Simulation summary

When LaNi2Cu2 (I4/mmm) is calculated with DFT-r2SCAN, the small-sphere absorption in water over the 400–700 nm range is 13 μm²/μm³ and the small-sphere absorption in water over the 700–1350 nm range is 5.3 μm²/μm³.
When Sr₃Cu₂In₉ (Immm) is calculated with DFT-r2SCAN, the small-sphere absorption in water over the 400–700 nm range is 13 μm²/μm³ and the small-sphere absorption in water over the 700–1350 nm range is 4.5 μm²/μm³.